Computed values

* orthorhombic Hf5B6 (Cmmm, #65): r2SCAN bulk modulus 215 GPa
* monoclinic Mo9Ni5O32 (P2, #3): r2SCAN+U+rVV10 volume 11 Å³ per atom
* Zn3Sn3Sb6O16 (Pccm): HSE06 theoretical least direct gap 2.44 eV
* TlHoO2 (R-3m): HSE06 (remark: 4f levels left out) theoretical least direct gap 2.31 eV, theoretical band gap with spin-orbit coupling 2.09 eV
* Li2Mg3Ni (P-3m1), (10-11) surface, no spin: r2SCAN surface energy 0.8 J/m²
* monoclinic Tl2WO4 (thallium tungstate) (C2, #5), (001) surface: r2SCAN+rVV10 (remark: may be polar) surface energy 0.5 J/m²
* trigonal Cu2Te (copper(I) telluride) (P-3m1, #164): LDA formation energy 0.0 eV per atom [expt.: Cu2Te (phase not stated): formation enthalpy = -41.8 kJ/mol (298.15 K)]
* Li2IrO3 (C2/m): r2SCAN formation energy -1.5 eV per atom
* BiRu2O6 (P-31m): r2SCAN volume 13 Å³ per atom
* orthorhombic MgNa2Cl4 (Imma, #74): a learned potential, on a structure that the potential relaxed and DFT didn't volume by a learned potential, on a structure that it relaxed and DFT didn't 24.08 Å³ per atom, formation energy by a learned potential, on a structure that it relaxed and DFT didn't -2.142 eV per atom, energy above rivals by a learned potential, on a structure that it relaxed and DFT didn't 31 meV per atom
* monoclinic NbAg8P7N16 (C2, #5), (100) surface: r2SCAN surface energy 1.7 J/m²
* BaMgO2 (P3121): DD-RSH-CAM with spin-orbit coupling theoretical band gap 6.3 eV
* hexagonal Mn6Sr5KO18 (P63/mcm, #193): r2SCAN bulk modulus 136 GPa
* monoclinic TlCd2HgHf4N2 (C2/m, #12), (001) surface, slab: large: RPBE (remark: relaxed again to a volume 11% larger than its try's) adsorption energy of O by RPBE 1.25 eV
* trigonal Al2BeCo3 (P-3m1, #164): r2SCAN theoretical band gap 0.0 eV
* cubic AlCu2Tb (Fm-3m, #225): PBEsol shear modulus 32 GPa, Young's modulus 87 GPa
* Ba4Bi6O19 (I23): r2SCAN bulk modulus 65 GPa
* monoclinic Cd2HgTeSe2 (Cc, #9), neutral vacancy on the Cd sublattice (VCd): r2SCAN+rVV10 change of the net moment by a vacancy 0.00 μB
* trigonal BiSnTh2SrSb (P3m1, #156): r2SCAN+rVV10 volume 35 Å³ per atom
* Nb4SeS (P4mm): r2SCAN net magnetic moment 0.0 μB per atom
* orthorhombic CaGe2O5 (Pbcn, #60): r2SCAN net magnetic moment 0.0 μB per atom
* Sc2Hf3Ge4 (Pnma), (001) surface: r2SCAN surface energy 1.7 J/m²
* orthorhombic Hf2B2O7 (Pnma, #62): HSE06 theoretical band gap 6.6 eV
* rhombohedral WCuLiO4 (R-3, #148): r2SCAN+U net magnetic moment 0.0 μB per atom
* monoclinic MgGe30TcTe32 (Cm, #8): r2SCAN+rVV10 net magnetic moment 0.0 μB per atom
* hexagonal Sn2Ir3Lu (P6mm, #183): r2SCAN formation energy -0.5 eV per atom
* LaAl3SiC4 (I4/m): r2SCAN formation energy -0.3 eV per atom
* trigonal Ru2Mg7O9 (P-31m, #162): r2SCAN bulk modulus 183 GPa
* Sc2O2Se (P-3m1): HSE06 theoretical band gap 2.1 eV
* tetragonal La5NSe4 (I4/m, #87), (001) surface: r2SCAN (remark: on (001), N next to La, H to N) energy of NH3's fragments side by side in r2SCAN -1.34 eV
* rhombohedral Zr2ScKO2N2 (R3m, #160): r2SCAN shear modulus 95 GPa, Young's modulus 237 GPa
* monoclinic WNb2Se2S4 (Cm, #8): optB86b-vdW formation energy -1.0 eV per atom